1. [YCl2(OH)(H2O)4](aq), PBPY-7, singlet: B3LYP-D4/C-PCM with 12 explicit outer waters (remark: a species may have a lower form) mean distance from yttrium to the coordinated chlorine atoms 2.796 angstrom, average Y–O distance to the hydroxo ligands 2.199 angstrom, mean Y–O(water) bond distance 2.403 angstrom, number of solute–outer water hydrogen bonds with the solute as donor 8, number of solute–outer water hydrogen bonds with the solute as acceptor 8